Simulation summary

compound  system  theory  remark  result
gaseous BOBr⁻  doublet, anion of: bromooxoboron  ωB97X-D3(BJ)  -  Hirshfeld charge on the B atom -0.08 e; Hirshfeld charge on the O atom -0.51 e; Hirshfeld charge on the Br atom -0.41 e; Hirshfeld spin population on the B atom 0.65; Hirshfeld spin population on the O atom 0.08; Hirshfeld spin population on the Br atom 0.27
gaseous BH⁻  doublet, anion of: boron monohydride  ωB97X-D3(BJ)  more diffuse functions might bind the anion more  Hirshfeld charge on the B atom -0.81 e; Hirshfeld charge on the H atom -0.19 e; Hirshfeld spin population on the B atom 0.93; Hirshfeld spin population on the H atom 0.07
gaseous BF3(OMe2)⁻  doublet, in loosely held pieces, anion of: (dimethyl ether)trifluoroboron  ωB97X-D3(BJ)  -  Hirshfeld charge on the B atom 0.20 e; Hirshfeld charge on each F atom -0.28 e; Hirshfeld spin population on the B atom 0.00; Hirshfeld spin population on each F atom 0.00
gaseous BH(NEt2)  name: (diethylamido)hydridoboron  ωB97X-D3(BJ)  -  Hirshfeld charge on the B atom 0.02 e; Hirshfeld charge on the lone H on the central B -0.06 e; Hirshfeld charge on the diethylamido ligand 0.04 e; Hirshfeld spin population on the B atom 0.80; Hirshfeld spin population on the lone H on the central B 0.07; Hirshfeld spin population on the diethylamido ligand 0.13
gaseous B(OH)3⁺  doublet, cation of: trihydroxyborane  ωB97X-D3(BJ)  -  Hirshfeld charge on the B atom 0.46 e; least positive Hirshfeld charge on one hydroxo ligand 0.07 e; most positive Hirshfeld charge on one hydroxo ligand 0.26 e; Hirshfeld spin population on the B atom 0.01; lowest Hirshfeld spin population on one hydroxo ligand 0.00; highest Hirshfeld spin population on one hydroxo ligand 0.53
gaseous B(OH2)  name: aquaboron  ωB97X-D3(BJ)  the neutral has a lower form  Hirshfeld charge on the B atom -0.28 e; Hirshfeld charge on the aqua ligand 0.29 e; Hirshfeld spin population on the B atom 0.91; Hirshfeld spin population on the aqua ligand 0.09
gaseous BMe(AsH3)  name: (arsine)(methyl)boron  ωB97X-D3(BJ)  a ground state's spin is unsure  Hirshfeld charge on the B atom -0.02 e; Hirshfeld charge on the methyl ligand -0.03 e; Hirshfeld charge on the arsine ligand 0.05 e
gaseous BCl2I⁺  doublet, cation of: dichloroiodoborane  ωB97X-D3(BJ)  -  Hirshfeld charge on the B atom 0.18 e; Hirshfeld charge on each Cl atom 0.10 e; Hirshfeld charge on the I atom 0.62 e; Hirshfeld spin population on the B atom 0.01; Hirshfeld spin population on each Cl atom 0.03; Hirshfeld spin population on the I atom 0.93
gaseous BF(NH2)⁺  singlet, cation of: amidofluoroboron  ωB97X-D3(BJ)  -  Hirshfeld charge on the B atom 0.68 e; Hirshfeld charge on the F atom 0.03 e; Hirshfeld charge on the amido ligand 0.29 e
gaseous BMe2(OEt)⁺  doublet, cation of: ethoxydimethylborane  ωB97X-D3(BJ)  -  Hirshfeld charge on the B atom 0.33 e; least positive Hirshfeld charge on one methyl ligand 0.18 e; most positive Hirshfeld charge on one methyl ligand 0.27 e; Hirshfeld charge on the ethoxo ligand 0.22 e; Hirshfeld spin population on the B atom 0.14; lowest Hirshfeld spin population on one methyl ligand 0.22
gaseous BH3(PH3)  name: trihydrido(phosphine)boron  ωB97X-D3(BJ)  -  Hirshfeld charge on the B atom -0.15 e; Hirshfeld charge on each lone H on the central B -0.07 e; Hirshfeld charge on the phosphine ligand 0.37 e
gaseous BMe3(NH3)  name: amminetrimethylboron  ωB97X-D3(BJ)  -  Hirshfeld charge on the B atom 0.06 e; Hirshfeld charge on each methyl ligand -0.15 e; Hirshfeld charge on the ammine ligand 0.39 e
gaseous BF(NH2)2  name: diaminofluoroborane  ωB97X-D3(BJ)  -  Hirshfeld charge on the B atom 0.25 e; Hirshfeld charge on the F atom -0.18 e; Hirshfeld charge on each amido ligand -0.04 e
gaseous BCl  name: boron monochloride  ωB97X-D3(BJ)  -  Hirshfeld charge on the B atom 0.00 e; Hirshfeld charge on the Cl atom 0.00 e
gaseous BF2(NH3)  name: amminedifluoroboron  ωB97X-D3(BJ)  -  Hirshfeld charge on the B atom 0.05 e; Hirshfeld charge on each F atom -0.22 e; Hirshfeld charge on the ammine ligand 0.39 e; Hirshfeld spin population on the B atom 0.72; Hirshfeld spin population on each F atom 0.07; Hirshfeld spin population on the ammine ligand 0.13
gaseous BF3(NHMe2)  name: (dimethylamine)trifluoroboron  ωB97X-D3(BJ)  -  Hirshfeld charge on the B atom 0.23 e; Hirshfeld charge on each F atom -0.21 e; Hirshfeld charge on the dimethylamine ligand 0.42 e